According to r²SCAN with HSE06 band edges, a Li interstitial defect (Li(i)) in rutile HfO2 (remark: further charges may be stable) has an emission FWHM at room temperature for hole capture in charge state 0 of 0.61 eV. According to r²SCAN+rVV10 with HSE06 band edges, Se incorporated on the Cl sublattice (SeCl) in WO2Cl2 in Pmc21 (remark: further charges may be stable) has an emission FWHM at room temperature for hole capture in charge state -1 of 0.53 eV. At the r²SCAN with HSE06 band edges level, Sr vacancy in Sr3Al3Ge2SbO14 in P321 (remark: further charges may be stable) shows a luminescence band width at room temperature for capture of an electron by the defect with charge -1 of 0.79 eV. At the r²SCAN with HSE06 band edges level, a Hf interstitial (Hf(i)) in Hf3O3N2 in Cm shows an emission FWHM at room temperature for hole capture in charge state +3 of 0.56 eV. At the r²SCAN+rVV10 with HSE06 band edges level, S on Sb's site in RbSbS2 in P-1 (site 2i at 0.31 0.42 0.85) shows a luminescence band width at room temperature for capture of an electron by the defect with charge 0 of 0.38 eV. According to r²SCAN with HSE06 band edges, Li on Zn's site in Zn2BeO3 in Imm2 (remark: further charges may be stable) has a luminescence band width at room temperature for capture of an electron by the defect with charge 0 of 0.69 eV. At the r²SCAN with HSE06 band edges level, Na incorporated on the Ca sublattice (NaCa) in CaF2 in Pnma (remark: further charges may be stable) shows a luminescence band width at room temperature for capture of an electron by the defect with charge 0 of 1.03 eV. According to r²SCAN with HSE06 band edges, Sb incorporated on the Te sublattice (SbTe) in SrSnTeO6 in P312 (remark: further charges may be stable) has a luminescence band width at room temperature for capture of an electron by the defect with charge 0 of 0.68 eV. According to r²SCAN with HSE06 band edges, the S vacancy (VS) in Cu2Al2SeS3 in C2 (Wyckoff site 4c, atomic coordinates 0.25, 0.27, 0.74) (remark: further charges may be stable) has an emission FWHM at room temperature for hole capture in charge state -1 of 0.30 eV. At the r²SCAN with HSE06 band edges level, interstitial N in Zr3O3N2 in Cm (remark: further charges may be stable) shows a luminescence band width at room temperature for capture of an electron by the defect with charge 0 of 0.69 eV. At the r²SCAN with HSE06 band edges level, S on F's site in Ba2Y(CO3)2F3 in Pbcn (site 8d at 0.09 0.15 0.58) (remark: further charges may be stable) shows a luminescence band width at room temperature for capture of an electron by the defect with charge 0 of 0.63 eV. According to r²SCAN+rVV10 with HSE06 band edges, Mo incorporated on the vanadium sublattice (Mo(V)) in ScVTe2O8 in P21/c has an emission FWHM at room temperature for hole capture in charge state 0 of 0.67 eV. According to r²SCAN with HSE06 band edges, the Li vacancy (VLi) in K2LiGaF6 in Fm-3m (remark: further charges may be stable) has a luminescence band width at room temperature for capture of an electron by the defect with charge 0 of 0.99 eV. At the r²SCAN with HSE06 band edges level, a Zn interstitial (Zn(i)) in wurtzite ZnS in P63mc (remark: further charges may be stable) shows an emission FWHM at room temperature for hole capture in charge state +1 of 0.42 eV. At the r²SCAN with HSE06 band edges level, Mg incorporated on the Ga sublattice (MgGa) in ordered In1.5Ga0.5O3 in Ia-3 (remark: further charges may be stable) shows a luminescence band width at room temperature for capture of an electron by the defect with charge 0 of 0.52 eV. At the r²SCAN+rVV10 with HSE06 band edges level, a S interstitial (S(i)) in ordered CdSe0.5S0.5 in P-4m2 shows a luminescence band width at room temperature for capture of an electron by the defect with charge +1 of 0.37 eV. At the r²SCAN with HSE06 band edges level, Gd incorporated on the Ti sublattice (GdTi) in Al4TiO8 in C2/m (remark: further charges may be stable) shows a luminescence band width at room temperature for capture of an electron by the defect with charge 0 of 0.81 eV. According to r²SCAN with HSE06 band edges, antisite P on the Ge sublattice (PGe) in chalcopyrite ZnGeP2 has an emission FWHM at room temperature for hole capture in charge state 0 of 0.32 eV. At the r²SCAN with HSE06 band edges level, the O vacancy (VO) in scheelite-type CaMoO4 (remark: further charges may be stable) shows a luminescence band width at room temperature for capture of an electron by the defect with charge +2 of 0.70 eV. According to r²SCAN with HSE06 band edges, N incorporated on the O sublattice (NO) in Mg2GeO4 in Fd-3m has an emission FWHM at room temperature for hole capture in charge state -1 of 0.69 eV. At the r²SCAN with HSE06 band edges level, N on O's site in V2WO8 in Cm (site 2a at 0.9 0 0.11) shows an emission FWHM at room temperature for hole capture in charge state -1 of 0.60 eV. At the r²SCAN with HSE06 band edges level, Nb incorporated on the Hf sublattice (NbHf) in perovskite CaHfS3 (remark: further charges may be stable) shows an emission FWHM at room temperature for hole capture in charge state 0 of 0.34 eV. At the HSE06 level, F incorporated on the O sublattice (FO) in wolframite-type ScNbO4 in P2/c (4g site at (0.28, 0.39, 0.06)) shows an emission FWHM at room temperature for hole capture in charge state 0 of 0.73 eV. According to r²SCAN with HSE06 band edges, Mo incorporated on the vanadium sublattice (Mo(V)) in tetragonal zircon BiVO4 in I41/amd (remark: further charges may be stable) has an emission FWHM at room temperature for hole capture in charge state 0 of 0.72 eV.